First-principles data

| crystal | space group | case | method | remark | result |
|---|---|---|---|---|---|
| amorphous SiBCN with 8% H (modelled as Si28B24N54C8H10) | - | reaction Si-C + HBr → Si-Br + H-C of one molecule with one Si-C bond, at one 1.93 Å bond picked for a low transition state, with the attacked Si bonded to 3 N and 1 C, and the leaving C to 2 B and 2 Si at angles of 95°, 112° and 129° to the bond | r2SCAN on r2SCAN+rVV10 geometries | the same calculation in r2SCAN+rVV10 missed its lab check on reaction energies; the glass is a bond-switching model; this glass's gap and easiest reactions may be those of defects | net reaction energy E$_{rxn}$ (reference: molecule in vacuum and empty glass matrix, negative values favorable) -0.06 eV |
| amorphous HfO$_{2}$ surface with an OH density of 6.7 nm⁻² | - | reaction O-H* + HfCpCl3 → O-Hf(C5H5)Cl2* + HCl (HfCpCl3 = trichloro(cyclopentadienyl)hafnium) at a full inhibitor layer of (dimethylamino)trimethylsilane (bound by SiMe3(NMe2) + H* → SiC3H9* + C2H7N; 2.5 per nm²), less one molecule per cell,, surface cell area 1.19 nm² | ωB97M-V//r2SCAN+rVV10 | not checked against measurements; one patch of a glass that a learned potential made | apparent activation energy relative to the separated reactants -0.06 eV; E$_{TS}$ − E$_{IS}$, with the adsorbed state as initial state (IS) 1.47 eV; TS energy on the inhibited surface relative to that on the uninhibited surface, each at its best site 1.11 eV; ΔE, separated reactants → adsorbed products -0.33 eV; net reaction energy with reactants and products at infinite separation -0.16 eV |
| Sc(cyclo[CCHCHCHCH])Cp2 adsorbed on Al/Sc-terminated Al3Sc(111) | - | - | rev-vdW-DF2 | this method missed its lab check; the surface itself rearranges | E$_{f}$ [reference phases: Sc(s), CH$_{4}$(g), H$_{2}$(g)] 12.67 eV |
| Zn(C$_{2}$H$_{5}$)Cl(ads) → Zn(C$_{2}$H$_{5}$)(ads) + Cl(ads) on the Mo(110) surface | - | - | harmonic transition-state theory on r2SCAN+rVV10//rev-vdW-DF2 | the same calculation in rev-vdW-DF2 missed its lab check on barriers; no saddle, as the path falls straight to the products; a reactant or product has no intact minimum | base-10 logarithm of the per-site reverse rate constant in s⁻¹ at 300 °C and unit coverages 4.4 |
| molybdenite (MoS$_{2}$) | P6$_{3}$/mmc | sodium replacing molybdenum, Δμ$_{i}$ = 0 for all elements, relative to the elemental phases | r2SCAN+rVV10 with HSE06 band edges | not checked against measurements | defect formation energy at mid-gap 5.06 eV; equilibrium charge state for a mid-gap Fermi level -1 e |
| dangling bond of Si3≡C• type near the SiO$_{2}$/4H-SiC(11$\bar{2}$0) interface | - | 0.8 Å into the 4H-SiC from interface 2, total charge 0, reaction: C• + H2 → C-H + H | RPBE | one path at one site in one model; the same calculation in HSE06 missed its lab check | forward activation energy 0.89 eV; E$_{a}$,rev 0.52 eV; ΔE$_{rxn}$ 0.37 eV |
| In-Ga-Zn oxide (amorphous, 3:1:1 metal atomic ratio) | - | O atom (bonded to 1 In and 2 Ga; to 2 In and 2 Ga without the defect; 1.95 Å from the defect) at an O vacancy (charge +2; the missing O was bonded to 1 In and 2 Ga; nearest metals Ga at 2.0 Å, In at 2.1 Å, Ga at 2.3 Å, Zn at 2.7 Å and In at 3.4 Å) | DFT (r2SCAN) | such values missed their lab check; a learned potential made the glass | ¹⁷O NMR quadrupolar coupling parameter C_Q 5.35 MHz; electric-field-gradient (EFG) asymmetry η 0.33 |
| AlN | - | oxygen replacing nitrogen, charge 0, spin 1/2, about Cs symmetry, nucleus: Al with 3 N at 1.86 to 1.87 Å and 1 O at 1.87 Å, 3.2 Å from the atom with the most spin | hybrid DFT (HSE06) | this charge is never the stable one; the isotropic part lacks core polarization | isotropic hyperfine parameter a for ²⁷Al 17.7 MHz; ²⁷Al dipolar hyperfine coupling b (A$_{∥}$ = a$_{iso}$ + 2b) 1.55 MHz |
| clean RuAl(110) surface | - | surface Ru atom (bonded to 6 Al and 4 Ru, and to Mo of the adsorbate; 0.3 Å below the adsorbate-free surface's top heavy atom) beside intact adsorbed MoF6, surface coverage 1.00 nm⁻² | RPBE ΔSCF on r2SCAN+rVV10 geometries | its lab check passed, but had no case like this; partly dissociated, with a bond stretched by over 18%; at best metastable, as a reacted form is lower | XPS chemical shift of Ru 3d5/2 from the substrate component 0.52 eV |
| Pt(MeCp)Me3 adsorbed on hydroxylated monoclinic ZrO2(-111), with 4.5 bridging OH per nm² | - | coverage 0.75 per nm², intact | r2SCAN+rVV10 | - | energy cost of deforming the surface to its adsorbed geometry 0.07 eV; distortion energy of the adsorbate, E$_{dist}$,ads 0.03 eV; E$_{int}$ between the deformed adsorbate and surface -1.03 eV; change in nonlocal dispersion energy on adsorption -0.53 eV |
| Ir/GaSe monolayer with one upper-face Se monovacancy (one Ir atom, no substrate) | - | relaxed adsorption geometry, approach from above | r2SCAN+rVV10 | - | net Bader charge of Ir -0.63 e; μ_Ir (Hirshfeld) 0.76 Bohr magnetons; total magnetization 1 Bohr magnetons; d$_{min}$(Ir–Ga) 2.38 Å |
| SiHCl$_{2}$(ads) → SiHCl(ads) + Cl(ads) on the W(110) surface | - | - | rev-vdW-DF2 | the saddle is mainly another motion than the bond's breaking | length of the breaking Si-Cl bond in the transition state 2.30 Å; imaginary frequency of the transition state (magnitude, rigid slab) 21 cm-1; net Bader charge of the adsorbate at the transition state -0.62 e; ZPE correction to the forward barrier -0.01 eV |